Calculated properties

rock-salt HfN (#225), Cl on the N site, 1/27 substitution by r2SCAN meta-GGA => a 4.553 Å, mean dopant-site bond length (CN = 6) 2.517 Å, change in average atomic volume 1.899 %
WMg₃N₃ (001) surface (#63), 8.9 Å thick film by r2SCAN meta-GGA => work function 3.2 eV